We ran DFT (r2SCAN) on YWN3 (C2/c) and found that its calculated minimum direct band gap is 2.86 eV.